{"compound": "ferroelectric LiTaO₃", "space_group": "R3c, rhombohedral", "system": "Bi at the Ta position", "method": "r²SCAN", "nearest-neighbor Bi-O distance (charge state 0) [Å]": 2.05, "distance of the Bi atom from the lattice site, charge 0 [Å]": 0.03, "nearest-neighbor Bi-O distance (charge state -2) [Å]": 2.21, "distance of the Bi atom from the lattice site, charge -2 [Å]": 0.11}